| Formula | Symmetry | System | Functional | Remark | Result |
|---|---|---|---|---|---|
| rhombohedral LaWN$_{3}$ | - | - | HSE | - | cell volume per atom 12.8 Å³ per atom |
| MnFe$_{8}$Ga$_{7}$Te$_{8}$O$_{48}$ | C2 | - | HSE | - | magnetization M 0.08 μ_B/atom |
| CuGeAsTe | R3m | - | a search for surface states (r2SCAN, from the crystal's gap and with no slab) | with no slab calculated | semilocal-DFT surface bandgap 0.00 eV |
| ordered Ga$_{0.5}$Al$_{0.5}$P | R3m | - | r²SCAN | - | clamped-ion permittivity ε$_{∞}$ computed with the r2SCAN functional 8.32 |
| CoSc7Br12 | R-3 | - | r²SCAN | - | cell volume per atom 27.0 Å³ per atom |
| Ga$_{2}$SiSe | Pna2$_{1}$ | - | r²SCAN | no self-trapped carrier was found | stabilisation energy of the self-trapped hole relative to the delocalised hole 0.00 eV |
| Bi$_{16}$Mg$_{7}$PdO$_{48}$ | Fmmm | (100) face | r²SCAN | - | surface energy per unit area 1.00 J m-2 |
| MgZr3N | Pm-3m | interstitial Co | r²SCAN | - | E$_{b}$ of one added Co atom -1.17 eV; ΔV$_{rel}$(Co_i) 6.5 Å3; net cell magnetic moment change ΔM for one added Co atom 0.00 μ_B |